DFT results

1. SrYAuSe<sub>3</sub> in P2<sub>1</sub>/m, (010)-oriented surface, 6.1 Å film: HSE12 theoretical bandgap energy 2.1 eV